DFT results

| compound | space group | system | method | remark | result |
|---|---|---|---|---|---|
| otherwise H-covered Si(001)-2×1 | - | reaction Si3H8(g) → Si2H5* + SiH3* (dissociative adsorption; Si2H5 goes to the Si atom and SiH3 to the Ge atom) at neighbouring atoms of two dimers in one row (bare Si and bare Ge), 2.36 nm² cell | rev-vdW-DF2//r2SCAN+rVV10 | r2SCAN+rVV10 missed its lab check on barriers; a lower path may exist | E_a (relative to the adsorbed state) 0.33 eV; E_TS relative to separated reactants -0.50 eV; reverse activation barrier E_a(rev) 1.98 eV; max(E_j − E_i) over all states i and later states j of the reaction path 0.33 eV |
| α-cristobalite SiO2(101) with 4.9 single silanols per nm², after adsorbing 2.5 HF per nm² | - | reaction HF(g) → HF(surface, split or whole), 1.63 nm² cell | RPBE//r2SCAN+rVV10 | not checked against measurements | average reaction energy from zero to this coverage -0.78 eV; coverage-averaged reaction energy, 1.2 nm⁻² → this coverage -0.76 eV |
| hydroxylated monoclinic HfO2(001), with 7.6 bridging OH per nm² | - | etch step *Hf + *OH + HF(g) → *Hf-F + H2O(g) (HF turning OH into H2O), 1.06 nm² cell | HSE06-D3(BJ)//r2SCAN+rVV10 | not checked against measurements | adsorption energy E_ads prior to reaction, with negative values for exothermic adsorption -0.64 eV; net reaction energy including product desorption, relative to the separated reactants -0.19 eV; reaction energy from the separated reactants to the separated products, at the best site found -0.40 eV; energy of the adsorbed products relative to the separated reactants, before desorption -0.79 eV |
| the gas-phase reaction SiF2(CH3)2 → SiF2CH2 + CH4 | - | - | transition-state theory on ωB97M-V//PBE0-D3(BJ) with Lindemann falloff | this method missed its lab check on main-group rates | log10 of the first-order rate constant in s⁻¹ at 300 °C under 100 Pa of N2 -21.6 |
| bare Mo(110) | - | reaction Mo(PhEt)2 → C16H19Mo* + H* (by C-H scission; Mo(PhEt)2 = bis(ethylbenzene)molybdenum) at a full inhibitor layer of butanal (bound by butanal → C4H7O* + ½ H2; 5.9 per nm²), 1.54 nm² cell | rev-vdW-DF2//r2SCAN+rVV10 | not checked against measurements | ΔE, separated reactants → adsorbed products 2.06 eV |
| amorphous InGaZnO4 of low density (5.53 g/cm³) | - | O atom (bonded to 3 Ga; 2.87 Å from the defect) at an O vacancy (charge +2; the missing O was bonded to 1 In and 2 Ga; nearest metals In at 2.3 Å, Ga at 2.5 Å, Zn at 2.9 Å, Ga at 3.1 Å and Ga at 3.5 Å) | HSE06 on r2SCAN geometries | such values missed their lab check; a learned potential made the glass | ¹⁷O quadrupole coupling C_Q (eQV_zz/h) 4.71 MHz |
| gaseous CClBrI | - | name: bromochloroiodomethyl radical | CCSD(T)//ωB97X-D3(BJ) | - | adiabatic ionization potential 7.75 eV |
| RuHCl3* dissociation to RuCl3* + H* at the (0001) surface of ruthenium | - | - | optB88-vdW//rev-vdW-DF2 | this method puts whole depositions too far uphill | reaction energy at infinite separation of the adsorbed species 0.20 eV |
| AlN | - | Ge replacing N, total spin moment of 1 μB in the 0 charge state and 0 μB in the -1 charge state | DFT-r2SCAN | such barriers missed their lab check, and real ones can be far lower | classical electron-capture energy barrier from the crossing of the configuration-coordinate curves, initial charge 0 1.15 eV; E_b (Marcus), electron capture, q = 0 1.15 eV; Marcus barrier for valence-band hole capture by the -1 charge state 1.13 eV |
| a 2-atom Cu cluster on monolayer h-BN | - | lowest form found, unreacted with the surface | rev-vdW-DF2 | the same calculation in r2SCAN+rVV10 missed its lab check | E_b/n relative to isolated adatoms (positive = attractive) 1.15 eV; detachment energy of one atom to an isolated adatom 2.31 eV; formation energy per atom with respect to bulk metal 2.09 eV; average binding energy per atom of the supported cluster, free-atom reference (positive = bound) 1.51 eV |
| cubic CaF2 | - | B replacing Ca, μ_i = μ_i(pure element) for every species | DFT-HSE06 | not checked against measurements | formation energy with the Fermi level at midgap 5.03 eV; stable charge state q at midgap E_F 1 e; E_form at the VBM (q = +1) 0.31 eV; E_form at the VBM (q = -1) 15.05 eV; E_form at the VBM (q = -2) 23.46 eV; E_form at the VBM (q = -3) 32.79 eV |
| fluorine-passivated Si(100)-2×1 surface with one fluorine atom on each dimer atom | - | etch step F2(g) → F (on a further Si and a further Si) + F (on the site's own Si), with the surface's Si-Si parted (the first reaction of F2 near the Si-Si back bond of (*Ge)(*Si)SiF2; once the site has reacted with 1 F2; Ge in place of one of the site's Si neighbours), periodic slab with a lateral area of 1.18 nm² | r2SCAN+rVV10 | - | change in outward dipole moment per cell from the initial surface to the adsorbed products -0.12 e Å |
| CoAl | Pm-3m | bound F–vacancy pair, with the vacancy on the Al site,, 4 Al and 1 Co around F, one Co hop giving V_Co + Co_Al, vacancy E_f included, relative to F in F2(g) and removed Al in its elemental phase | RPBE on rescaled r2SCAN geometries | not checked against measurements; run without spin, though r2SCAN would give the crystal moments; run without spin, though it lies lower with spin | E_sol (no ZPE) 1.90 eV; ZPE-corrected solution energy (ZPE from r2SCAN) 1.91 eV |
| amorphous Si3N4 with 4.3 NH2 and 4.3 NH per nm², carrying the product of Mo(cht)(CO)3 → Mo(cht)(CO)2* + CO | - | H2 adsorbed, 1.16 nm² cell | transition-state theory on HSE06-D3(BJ)//r2SCAN+rVV10 | not checked against measurements; one patch of a glass that a learned potential made; the slab has a lower form | log10 k_des (k_des in s⁻¹) for desorption of the intact molecule at 350 °C 13.1; log10 k_des (k_des in s⁻¹) for desorption of the intact molecule at 450 °C 13.0 |
| CH2OH* dissociation to HCHO* + H* at the (111) surface of iridium | - | - | harmonic transition-state theory on rev-vdW-DF2 | this method missed its lab check on barriers | log10 k_fwd (s⁻¹) at 200 °C 7.2; log10 k_fwd (s⁻¹) at 300 °C 8.1; log10 k_fwd (s⁻¹) at 400 °C 8.8; log10 k_b (s⁻¹ per site, unit coverages) at 300 °C 7.3 |
| Al(CH3)3(a) + WCl5(a) → Al(CH3)3Cl(a) + WCl4(a) on a W(110) surface | - | - | harmonic transition-state theory on r2SCAN+rVV10//rev-vdW-DF2 | the same calculation in rev-vdW-DF2 missed its lab check on barriers; only an estimate, as no saddle converged | log10(k_f/s⁻¹) at 200 °C, per site at unit coverages 10.3; log10(k_f/s⁻¹) at 300 °C, per site at unit coverages 10.8; log10(k_f/s⁻¹) at 400 °C, per site at unit coverages 11.2 |
| amorphous In-Ga-Zn-O (In:Ga:Zn = 2:3:1) | - | Ga atom (bonded to 5 O at 1.88 to 2.08 Å), pristine, quenched model 1 | LAK on r2SCAN geometries | such values missed their lab check; a learned potential made the glass | quadrupole interaction constant C_Q of the ⁷¹Ga nucleus 16.3 MHz |
| Pca2_1 ZrO2 (010) slab in vacuum (6 cation layers) | - | P ∥ c, 1 × (O → 2 F) per face, 27 Å² cell | one-shot HSE06 on r2SCAN+rVV10 orbitals and geometries | this method missed its lab check; the k-mesh can miss a band edge | ionization energy (IE) from the bulk VBM to the mean vacuum level of the two faces 9.61 eV |
| MoO2(NH3)Br adsorbate on the mixed molybdenum/nitrogen termination of beta-Mo2N(001) | - | - | rev-vdW-DF2 | this method missed its lab check | formation energy relative to Mo(s), HBr(g), NH3(g), H2O(g) and H2(g) -4.96 eV |
| Pca2_1 Hf0.5Zr0.5O2 (011) slab in vacuum (8 cation layers) | - | polar axis c, Hf and Zr in alternate planes, with 1 × (O²⁻ added on the positive face and O²⁻ taken off on the negative face) per 37 Å² cell | HSE06 on r2SCAN+rVV10 geometries | not checked against measurements; it may have no barrier to the lower form; only metastable; the k-mesh can miss a band edge | E_vac − E_CBM(bulk) at the positive polar face 2.24 eV; χ (bulk CBM, P⁻ surface) 0.64 eV |
| cyclo[C(CH2CH3)(O)CHCHCHCH]* → EtCp* + O* on Rh(111) | - | - | rev-vdW-DF2 | not checked against measurements | reaction energy at infinite separation of the adsorbed species -1.02 eV |
| interfacial C in the Cu(111)/N-TiN(111) coincidence interface (N-terminated TiN) | - | 1 solute per 0.66 nm², 4:3 surface unit cell match, twist angle 30°, TiN strain -2.4% and -2.4% | RPBE | the same calculation in r2SCAN missed its lab check; an idealized interface, with no sites tried inside the TiN | change in ideal work of separation per segregant atom, Rice-Wang thermodynamic model, segregant on the TiN fracture surface (negative if embrittling) -1.44 eV |
| 4H-SiC | - | vacancy–vacancy complex (Va_{C}–Va_{C}), 4H polytype, charge -1, spin 1/2, on the quasi-cubic site of C and the quasi-cubic site of C, about C1 symmetry, nucleus: Si with 2 C at 2.14 to 2.16 Å and 3 Si at 2.33 to 2.45 Å, 3.91 Å from the atom with the most spin | r2SCAN on HSE06 geometries | the isotropic part lacks core polarization | ²⁹Si a_iso -77.1 MHz; anisotropic ²⁹Si hyperfine constant b (A∥ = a + 2b) -1.50 MHz |
| Nb_Mo + H adatom pair in a suspended 2H-MoTe2 monolayer | - | - | dielectric-dependent range-separated hybrid r2SCAN | - | most stable charge state for E_F at midgap 0.00 e; largest stable q (signed) 1 e; lower limit of the stable charge-state range 0.00 e |
| the reaction Ti(C6H6)2(g) + 2 SiCl4(g) + 4 H2(g) → TiSi2(s) + 2 C6H6(g) + 8 HCl(g) | - | - | CCSD(T) with measured sublimation enthalpies and rev-vdW-DF2's formation energy of the solid | - | ΔH_rxn(298 K) 4.23 eV |
| H2S adsorbed on bare Cu(100) | - | coverage 0.99 per nm², intact | RPA@PBEsol//r2SCAN+rVV10 | this method missed its lab check | electronic adsorption energy ΔE_ads, exothermic negative -0.37 eV |
| an isolated pair of neutral F and Ga atoms | - | lowest electronic state found, relative to the separate atoms | scalar-relativistic r2SCAN | not checked against measurements | interatomic potential at 0.15 Å 9412.9 eV; interatomic potential at 0.2 Å 5362.5 eV; interatomic potential at 0.25 Å 3397.4 eV; interatomic potential at 0.3 Å 2279.3 eV; interatomic potential at 0.35 Å 1534.3 eV; interatomic potential at 0.4 Å 1057.6 eV |
| breakdown of AlH2(CH2CHCH2) already adsorbed on Al/Ir-terminated IrAl(110) into AlH2* and CH2CHCH2* | - | - | r2SCAN+rVV10//rev-vdW-DF2 | the same calculation in rev-vdW-DF2 missed its lab check; a bond is so stretched that an adsorbate may be little more than its pieces; the barrier may be far too high, as the path may not begin at the reactant's lowest pose; an earlier saddle may be higher | activation energy (E_a) relative to the adsorbed reactant state 1.53 eV |
| ZnO | - | P replacing O, [defect] = 1×10²⁰ cm⁻³, q = -1, ignoring scattering from mobile carriers | PBEsol (partly with r2SCAN force constants) + T-matrix and Boltzmann transport | the same calculation in r2SCAN missed its lab check on dopants that give free carriers; the defect's scattering is probably a little low; the change in the bonds probably reaches beyond the atoms calculated | lattice thermal conductivity perpendicular to the c axis at 300 K 30.7 W/(m·K); κ_ph(300 K) along c 34.4 W/(m·K) |
| O vacancy near an interface of the HfO2/SiO2/Si(110) stack | - | in amorphous HfO2, 3.5 Å from the first SiO2/HfO2 interface (interface 2), site coordinated by 3 Hf | DFT-HSE06 | one site in one model; shallow levels aren't counted; the defect moves or rebonds away from this site; a lower structure may be missing | stable charge q for E_V ≤ E_F ≤ E_C of Si 2 e |
| C | Fd-3m | vacancy of C, net spin 3 μB at charge -1 and 2 μB at charge -2 | DFT-r2SCAN | this method missed its lab check | (−1/−2) double acceptor level above the valence band 4.19 eV; (−1/−2) double acceptor level below the conduction band 0.17 eV |
| gas-phase silylation SiH(N(CH3)2)3 + SiH4 → CH3N(CH3)Si(N(CH3)2)(SiH3)N(CH3)CH3 + H2 | - | - | ωB97M-V//ωB97X-D3(BJ) | not checked against measurements | enthalpy of activation at 298 K (singlet pathway, from separated reactants) 283.4 kJ/mol |